Calculated properties

A surface Si atom (bonded to 4 O, and to O of the adsorbate; 1.5 Å below the adsorbate-free surface's top heavy atom) beside intact adsorbed BuPO3H2 on dried a-SiO2 slab with a free OH coverage of 1.4 nm⁻² and strained Si exposed at the surface (adsorption density 0.69 nm⁻²) was studied in HSE06 ΔSCF on r²SCAN+rVV10 geometries (remark: its lab check passed, but had no case like this; one small patch, and a learned potential made the glass; the surface is metastable, as it has a lower form; at best metastable, as a reacted form is lower), where its Si 2p3/2 BE (vs. E_vac of the adsorbate-free surface, one-point calibration to experiment) equals 109.69 eV and its binding energy offset of the silicon 2p3/2 photoemission peak from the substrate's own peak equals 0.84 eV.

Within DFT (r2SCAN), Ru on Si's site in TiSi2 in Fddd is found to have a partial charge on ruthenium from Bader analysis of -0.93 e, a local magnetic moment on Ru of 0.0 Bohr magnetons, a relaxation volume ΔV_rel of 3.3 Å3, a closest Ru-Ti contact of 2.54 Å and a closest Ru-Si contact of 2.55 Å.

Within DFT (r2SCAN), Ti-doped tetragonal ZrO2 (P42/nmc) with 12.5% of the cation sites substituted (epitaxial constraint: polar phase (111), biaxial strain 0%, orientation of lowest energy for this phase, 1 SQS, Zr28Ti4O64) (remark: not checked against measurements; the tetragonal cell is distorted, and is tetragonal only on average) is found to have an orientationally averaged ε_∞ of 5.17.

Within LAK on r²SCAN geometries, a Zn atom (neighbours O at 1.87, 1.96 and 1.99 Å; nearest metal Zn at 2.73 Å; 4.22 Å from the defect) at an O vacancy holding one H (charge 0; as H on metal; the missing O was bonded to 1 Ga and 2 Zn; nearest metals Ga at 1.8 Å, Zn at 2.1 Å, Zn at 2.7 Å, Zn at 2.8 Å and Zn at 3.7 Å) in a-In–Ga–Zn–O with cation ratio In:Ga:Zn = 1:1:2 (remark: not checked against measurements; a learned potential made the glass; it may ionize in a larger cell; the isotropic part lacks core polarization; this form is never the stable one in HSE06) is found to have a zinc-67 isotropic hyperfine constant of 108 MHz, a ⁶⁷Zn hyperfine principal value (smallest in magnitude) of 99.0 MHz, an intermediate-magnitude ⁶⁷Zn A-tensor principal component of 103 MHz and a principal value of A(⁶⁷Zn) with the largest magnitude of 122 MHz.

Within optB86b-vdW on r²SCAN geometries, Cr substituting for Al in Al3Sc (scandium trialuminide) in Pm-3m, No. 221 is found to have a local magnetic moment on Cr of 3.00 Bohr magnetons.

Within RPBE//rev-vdW-DF2, the reaction Mo((CH3)3CN)2(N(CH3)2)2* + H* → Mo((CH3)3CN)2(N(CH3)2)* + HN(CH3)2* on Mo(111) (remark: this method puts whole depositions too far uphill) is found to have a reaction energy at infinite separation of the adsorbed species of -2.31 eV.

Within HSE06 on r²SCAN geometries, a Ga atom (neighbours O at 1.81, 1.83, 1.89 and 1.89 Å; nearest metal Ga at 2.99 Å; 4.85 Å from the defect) at an O vacancy holding one H (charge 0; as H on metal; the missing O was bonded to 2 Ga; nearest metals Ga at 1.6 Å, Ga at 1.9 Å, Ga at 2.6 Å, In at 3.2 Å and Ga at 3.5 Å) in amorphous In-Ga oxide (In:Ga = 1:2) (remark: not checked against measurements; a learned potential made the glass; it may ionize in a larger cell; this method's Ga and In couplings were 30 to 70% too small in two measured radicals; the isotropic part lacks core polarization; this form is never the stable one in HSE06) is found to have a ⁶⁹Ga Fermi-contact hyperfine constant of 72.2 MHz, a smallest-magnitude ⁶⁹Ga A-tensor principal value of 69.9 MHz, a principal ⁶⁹Ga hyperfine coupling constant of intermediate magnitude of 70.1 MHz and a gallium-69 principal hyperfine parameter A of largest magnitude of 76.6 MHz.

Within scalar-relativistic Hartree-Fock, the boron–phosphorus neutral-atom pair in isolation (pair energy minus the sum of the isolated-atom energies, lowest state found) (remark: not checked against measurements) is found to have a pair potential V(r) at r = 0.3 Å of 842.5 eV, a pair potential V(r) at r = 0.35 Å of 591.3 eV, a pair potential V(r) at r = 0.4 Å of 422.6 eV, a pair potential V(r) at r = 0.45 Å of 307.9 eV, a pair potential V(r) at r = 0.5 Å of 228.9 eV and a pair potential V(r) at r = 0.6 Å of 134.5 eV.

Within DD-PBE0 on HSE06 geometries, an O vacancy in cubic yttria (charge +1, spin 1/2, about C1 symmetry, nucleus: Y with 5 O at 2.16 to 2.29 Å, 3.71 Å from the atom with the most spin) is found to have an atomic spin population (Voronoi partitioning) of 0.127 electrons.

The reaction [C6H5N]H* + Ru(EtCp)2 → [C6H5N]Ru(EtCp)* + EtCpH (Ru(EtCp)2 = bis(ethylcyclopentadienyl)ruthenium) at a full inhibitor layer of aniline (bound by aniline → C6H6N* + ½ H2; 2.0 per nm²), less one molecule per cell, on clean Co(0001) (surface cell area 1.47 nm²) was studied in rev-vdW-DF2//r²SCAN+rVV10 (remark: not checked against measurements), where its E_TS − E(separated reactants) equals 1.43 eV, its surface reaction barrier starting from the adsorbed state equals 2.30 eV, its reaction energy to the adsorbed products, relative to the separated reactants equals 0.85 eV and its reaction energy from the separated reactants to the separated products equals -0.44 eV.

Within PBEsol (partly with r²SCAN force constants) + T-matrix and Boltzmann transport, Ni substituting for Si in β-silicon carbide (defects of charge +2 at 1 × 10²⁰ cm⁻³, no scattering by free electrons or holes) (remark: the same calculation in r2SCAN missed its lab check on dopants that give free carriers; from a small supercell, whose images affect the defect strongly) is found to have an average phonon-defect scattering rate at 2 THz due to the mass difference only of 0.099 ns⁻¹, an average phonon-defect scattering rate at 3 THz due to the mass difference only of 0.62 ns⁻¹, an average phonon-defect scattering rate at 4 THz due to the mass difference only of 2.7 ns⁻¹, an average phonon-defect scattering rate at 6 THz due to the mass difference only of 41 ns⁻¹, an average phonon-defect scattering rate at 8 THz due to the mass difference only of 89 ns⁻¹ and an average phonon-defect scattering rate at 12 THz due to the mass difference only of 40 ns⁻¹.

Within r²SCAN ΔSCF, an O atom (neighbours Ga at 1.95 Å (which has 4 O), Ga at 1.99 Å (5 O), Zn at 2.01 Å (4 O), In at 2.23 Å (5 O)) in a-InGaZnO4 (cooling rate 270 K/ps) (non-defective cell, melt-quench realization 4) (remark: not checked against measurements; a learned potential made the glass) is found to have an O 1s core-level shift (CLS) from the mean O binding energy in the pristine film of 0.18 eV.